Simulation summary

r2SCAN+rVV10 run on a free-standing (101) film of 8 cation layers cut from polar orthorhombic (Pca21) Hf0.5Zr0.5O2, polar axis c, Hf and Zr in alternate planes, at -1.5% biaxial strain, bare, faces named by its polarization as cut (remark: this method missed its lab check; the film left that phase as it relaxed, and what it became depends on the search) finished: deviation of the cation interplanar spacing d_7,8 from its bulk value (planes indexed from the surface with positive polarization charge) = -16.8 %
r2SCAN+rVV10 run on unsupported (101) nanosheet comprising 8 cationic layers of orthorhombic Pca21-HfO2, polar axis c, with 1 × (OH⁻ added on the positive face and H⁺ added on the negative face) per 36 Å² cell (remark: not checked against measurements) finished: deviation of the cation interplanar spacing d_7,8 from its bulk value (planes indexed from the surface with positive polarization charge) = -10.9 %